hydroxylated monoclinic HfO2(-111), with 2.3 terminal OH and 2.3 bridging OH per nm², Hf atom (in HHfI2O; bonded to O and 2 I, and to 3 O of the surface) of the adsorbed product of the step O-HfI3* + H2O → O-HfI2(OH)* + HI (earlier: HfI4 binds at O-H and loses I as HI), coverage 0.76 per nm² | r2SCAN on r2SCAN+rVV10 geometries (remark: the product may have lower forms) | Bader effective charge of hafnium in the ground state: 2.45 e | Hf Bader charge (core-hole state, incl. hole charge): 2.43 e | Bader electron gain ΔN of the adsorbate in response to core ionization (overestimates the transferred charge): 0.48